r2SCAN+rVV10 predicts that BaGeBr4 in P21 has a formation energy of -1.54 eV per atom.

r2SCAN gives YNi4Be4 in I4/mmm, tetragonal a magnetic moment of 0.00 μB per atom.

HSE06+D3 gives alpha-ZrNCl in Pmmn a magnetic moment of 0.00 μB per atom.

r2SCAN+rVV10 predicts that RbNaSe in Pnma, orthorhombic has a volume of 29.3 Å³ per atom.

PBE gives V2P in Pnma a magnetic moment of 0.00 μB per atom.

r2SCAN gives Li4Ca3Si2N6 in P-1 a magnetic moment of 0.00 μB per atom.

r2SCAN+U gives Cs2MnVI6 in Fm-3m a calculated least direct gap of 1.82 eV.

r2SCAN gives RuBe2 in P-62m, hexagonal a magnetic moment of 0.00 μB per atom.